Formula & Case & Method & Remark & Result \\
\hline
amorphous oxide of Ga and Zn in the atomic ratio 1:1 & Ga atom (bonded to 4 O; 2.71 Å from the defect) at interstitial H (charge -1; as H on metal; nearest metals Ga at 1.6 Å, Zn at 1.7 Å, Zn at 2.7 Å, Ga at 2.7 Å and Ga at 3.2 Å) & DFT (r2SCAN) & such values missed their lab check; a learned potential made the glass; usually not the lowest form at this charge; includes a lasting rearrangement of the glass & ⁷¹Ga NMR quadrupolar coupling parameter C_Q -16.5 MHz; quadrupolar asymmetry 0.43 \\
amorphous oxide of Ga and Zn in the atomic ratio 2:1 & Ga atom (bonded to 4 O at 1.83 to 1.92 Å), sample 5, generated by quenching, no defect introduced & r²SCAN with semicore states & such values missed their lab check; a learned potential made the glass & ⁷¹Ga NMR quadrupolar coupling parameter C_Q -26.1 MHz \\
amorphous oxide of In and Ga in the atomic ratio 1:2 & Ga atom (neighbours O at 1.83, 1.98, 2.10 and 2.21 Å; H at 1.56 Å; nearest metal Ga at 2.95 Å; 1.56 Å from the defect) at an O vacancy holding two H (charge 0; as two H on metals; the missing O was bonded to 3 Ga; nearest metals Ga at 1.9 Å, Ga at 2.3 Å, Ga at 2.4 Å, Ga at 2.9 Å and Ga at 3.0 Å) & DFT (r2SCAN) & such values missed their lab check; a learned potential made the glass & ⁷¹Ga NMR quadrupolar coupling parameter C_Q -42.5 MHz; quadrupolar asymmetry 0.24 \\
amorphous oxide of Ga and Zn in the atomic ratio 5:1 & Ga atom (bonded to 5 O at 1.86 to 2.17 Å), sample 5, generated by quenching, no defect introduced & r²SCAN with semicore states & such values missed their lab check; a learned potential made the glass & ⁷¹Ga NMR quadrupolar coupling parameter C_Q -21.0 MHz \\
amorphous Ga2O3 & Ga atom (neighbours O at 1.84, 1.84 and 1.94 Å; H at 1.54 Å; nearest metal Ga at 2.92 Å; 1.54 Å from the defect) at an O vacancy with one H 3.0 Å away (charge -1; as H on metal; the missing O was bonded to 3 Ga; the metals nearest to the vacant site are Ga at 1.5 Å, Ga at 1.8 Å, Ga at 2.3 Å, Ga at 3.2 Å and Ga at 3.5 Å) & HSE06 on r²SCAN geometries & such values missed their lab check; a learned potential made the glass; metals trap two of the electrons & ⁷¹Ga NMR quadrupolar coupling parameter C_Q -25.3 MHz; quadrupolar asymmetry 0.71 \\
amorphous oxide of In and Ga in the atomic ratio 1:5 & Ga atom (bonded to 4 O; to 5 O without the defect; 2.22 Å from the defect) at an O vacancy (charge +2; the missing O was bonded to 2 In and 2 Ga; nearest metals Ga at 1.7 Å, Ga at 2.2 Å, In at 2.5 Å, In at 2.9 Å and Ga at 3.1 Å) & DFT (r2SCAN) & such values missed their lab check; a learned potential made the glass; includes a lasting rearrangement of the glass & ⁷¹Ga NMR quadrupolar coupling parameter C_Q 16.6 MHz; quadrupolar asymmetry 0.27 \\
amorphous In-Ga-Zn oxide (In:Ga:Zn = 1:2:1) & Ga atom (bonded to 4 O; 3.48 Å from the defect) at interstitial H (charge -1; as H on metal; nearest metals Ga at 1.6 Å, In at 2.1 Å, Zn at 2.9 Å, Zn at 3.4 Å and Zn at 3.4 Å) & DFT (r2SCAN) & such values missed their lab check; a learned potential made the glass; usually not the lowest form at this charge; includes a lasting rearrangement of the glass; the sign means little, as η is near 1 & ⁷¹Ga NMR quadrupolar coupling parameter C_Q 17.9 MHz; quadrupolar asymmetry 0.92 \\
amorphous oxide of Ga and Zn in the atomic ratio 1:2 & Ga atom (bonded to 4 O; 3.29 Å from the defect) at interstitial H (charge +1; as a hydroxyl; nearest metals Zn at 2.5 Å, Ga at 2.5 Å, Zn at 2.6 Å, Zn at 2.9 Å and Zn at 3.1 Å) & LAK on r²SCAN geometries & such values missed their lab check; a learned potential made the glass; the sign means little, as η is near 1 & ⁷¹Ga NMR quadrupolar coupling parameter C_Q 5.5 MHz \\
amorphous InGaZnO_x (In/Ga/Zn molar ratio 1/4/1) & Ga atom (bonded to 5 O; 2.90 Å from the defect) at an O vacancy holding one H (charge -1; as H on metal; the missing O was bonded to 2 Ga and 1 Zn; nearest metals Zn at 1.6 Å, Ga at 1.7 Å, Ga at 1.9 Å, Ga at 3.2 Å and Ga at 3.2 Å) & LAK on r²SCAN geometries & such values missed their lab check; a learned potential made the glass; metals trap two of the electrons, and in HSE06 such forms are almost never as stable as charge +1 & ⁷¹Ga NMR quadrupolar coupling parameter C_Q 13.5 MHz \\
amorphous InGaZnO_x (In/Ga/Zn molar ratio 5/1/3) & Ga atom (bonded to 4 O; 3.62 Å from the defect) at an O vacancy (charge 0; the missing O was bonded to 3 In and 1 Zn; nearest metals Zn at 1.7 Å, In at 2.0 Å, In at 2.2 Å, In at 2.8 Å and Zn at 3.0 Å) & HSE06 on r²SCAN geometries & such values missed their lab check; a learned potential made the glass; it may ionize in a larger cell & ⁷¹Ga NMR quadrupolar coupling parameter C_Q -21.9 MHz \\
amorphous In-Ga-Zn oxide (In:Ga:Zn = 1:3:2) & Ga atom (bonded to 5 O; 2.43 Å from the defect) at an O vacancy (charge +2; the missing O was bonded to 1 In and 2 Ga; nearest metals In at 2.2 Å, Ga at 2.4 Å, Ga at 2.8 Å, Ga at 2.9 Å and Zn at 3.0 Å) & HSE06 on r²SCAN geometries & such values missed their lab check; a learned potential made the glass & ⁷¹Ga NMR quadrupolar coupling parameter C_Q 23.6 MHz \\
amorphous oxide of In and Ga in the atomic ratio 2:1 & Ga atom (neighbours O at 1.87, 1.91, 1.92, 1.92 and 2.17 Å; nearest metal Ga at 2.94 Å; 3.84 Å from the defect) at interstitial H (charge +1; as a hydroxyl; nearest metals In at 2.3 Å, In at 2.6 Å, In at 2.7 Å, In at 2.7 Å and Ga at 3.0 Å) & LAK on r²SCAN geometries & such values missed their lab check; a learned potential made the glass & ⁷¹Ga NMR quadrupolar coupling parameter C_Q 21.9 MHz; quadrupolar asymmetry 0.45 \\
amorphous InGaZnO_x (In/Ga/Zn molar ratio 2/3/1) & Ga atom (bonded to 4 O; 2.50 Å from the defect) at interstitial H (charge -1; as H on metal; nearest metals Ga at 1.6 Å, Ga at 2.3 Å, Ga at 2.5 Å, Ga at 2.7 Å and Ga at 3.0 Å) & DFT (r2SCAN) & such values missed their lab check; a learned potential made the glass; usually not the lowest form at this charge & ⁷¹Ga NMR quadrupolar coupling parameter C_Q 19.8 MHz; quadrupolar asymmetry 0.75 \\